| Compound | Space group | System | Method | Result |
|---|---|---|---|---|
| VAlAs₂I₂ | Amm2, No. 38 | -1.5% uniaxial strain along [100] | DFT (LDA) | D(E) averaged from about 0.4 eV below to about 0.4 eV above EF 0.604 states/eV per atom; largest on-site spin moment 2.346 μ_B |
| cubic perovskite GeTiO₃ | - | - | r²SCAN+rVV10 | enthalpy of formation -2.17 eV per atom |